According to SCAN, ZrGeO4 (C2/m) (remark: doubtful: it includes the strain energy of another functional's geometry) has a heat of formation of -2.73 eV per atom.
At the DFT (PBEsol) level, InGa3Al2N6 (C222) shows a heat of formation of -0.74 eV per atom.
At the DFT (r2SCAN) level, Ti10Mn8FeMo (I4/mmm) (remark: doubtful: the cells may be in different spin or electronic states, so their differences needn't come from the stated change) shows a heat of formation of -0.05 eV per atom.
At the DFT (PBEsol) level, CsRbLaRuO6 (F-43m) shows a heat of formation of -1.82 eV per atom.
At the MACE-MPA-0 (machine-learned potential) level, Cd5HgO6 (C2/m) shows a heat of formation of -1.00 eV per atom.
According to DFT (r2SCAN), Cd2Si2SbPAs2 (C2) has a heat of formation of -0.15 eV per atom.
According to DFT (PBEsol), CoPt2Cu5 (I4/mmm) has a heat of formation of 0.02 eV per atom.
According to DFT (LDA), IrPt2PdSi4 (Pm) has a heat of formation of -0.72 eV per atom.